Computed values

crystal & space group & case & functional & result \\
\hline
Ba$_8$Ca(100) slab & I4/mmm & film 12.8 angstroms in thickness & HISS & calculated bandgap energy 0.0 eV \\
hexagonal YGaO$_3$ & P6$_3$cm & barium atom occupying an yttrium lattice site (site 1 of 2), 1 in every 6 substituted & DFT-r2SCAN & total spin moment m$_s$ of the cell 1 Bohr magnetons; largest on-site spin moment 0.281 Bohr magnetons \\
Ti$_5$Au$_2$Al(100) slab & I4/mmm & film 4.0 angstroms in thickness & DFT-PBEsol & work function 3.9 eV \\
MgNi$_5$P$_2$ & Immm & - & DFT-PBEsol & density of states within about 0.4 eV of the Fermi energy 0.557 states/eV per atom \\
Y$_2$ZnGa$_3$ & P3m1 & neutral yttrium vacancy (site 1 of 2), 24-atom host supercell & DFT (LDA) & density of states within about 0.4 eV of the Fermi energy 0.363 states/eV per atom \\
Sc$_3$P(010) slab & Pnma & film 12.4 angstroms in thickness & SCAN+rVV10 & density of states within about 0.2 eV of the Fermi energy 1.098 states/eV per atom \\
SnPb3O8 & Pm & - & DFT-r2SCAN & atomic volume 13 A^3/atom \\
La$_3$LuO$_6$ & Pm & sulfur atom occupying an oxygen lattice site (site 1 of 6), 1 in every 18 substituted & r²SCAN+D4 & substitution energy 2.5 eV \\
Ga2AlP2Sb & Cm & (010) surface, 6.0 Å film & DFT-HSE06 & valence band maximum below the vacuum level 5.6 eV \\
HfZrN & P3m1 & oxygen atom occupying a nitrogen lattice site, 1 in every 9 substituted & SevenNet-0 (machine-learned potential) & substitution energy -0.9 eV \\
LaY$_2$Fe$_4$Ni$_5$ & C2 & - & MACE-MPA-0 (machine-learned potential) & E$_f$ -0.2 eV per atom \\
AgZnPS$_4$(100) slab & I$\bar{4}$ & film 5.7 angstroms in thickness & PET-OMat-S+D3(BJ) (machine-learned potential) & surface formation energy 0.4 J m-2 \\